compound & case & functional & remark & result \\
\hline
an O vacancy near the interface of SiO2 on Si3N4 (model 2) & 1.3 Å into the amorphous SiO2 from interface 1, at a site bonded to 2 Si & r2SCAN & one site in one model; includes a wider rearrangement of the stack; the same calculation in HSE06 missed its lab check & thermodynamic transition level ε(0/-1) relative to the valence band maximum of amorphous Si$_3$N$_4$ 2.54 eV; thermodynamic transition level ε(-1/-2) relative to the valence band maximum of amorphous Si$_3$N$_4$ 3.20 eV \\
interstitial H near the interface of amorphous Al2O3 on amorphous Si3N4 & 4.0 Å into the amorphous Si3N4 from interface 2, bonded to 1 N at charge +1, bonded to 1 N at charge -1 & r2SCAN & one site in one model; one charge is only metastable; the H stays a proton, with its electrons on the stack's own atoms; the same calculation in HSE06 missed its lab check & thermodynamic transition level ε(+1/0) relative to the valence band maximum of amorphous Si$_3$N$_4$ 4.42 eV; thermodynamic transition level ε(0/-1) relative to the valence band maximum of amorphous Si$_3$N$_4$ -0.12 eV \\